Q: What does HSE06 hybrid DFT give for tetragonal Au$_{2}$Cu$_{3}$ (I4/mmm) (pressurized to 3 GPa)?
A: The minimum optical phonon frequency ω$_{min}$ at the Γ point (imaginary modes negative) is 82.01 cm^-1.

Task: estimate the DFT (PBEsol) result for hexagonal In$_{3}$AsO$_{4}$ (P6$_{3}$).
Answer: reciprocal of the direction-averaged inverse hole effective mass 0.527 mₑ, G$_{Hill}$ 12.20 GPa, isotropic Young's modulus in the Voigt–Reuss–Hill (VRH) scheme 28.74 GPa, elastic stiffness c11 23.13 GPa and elastic stiffness c12 4.68 GPa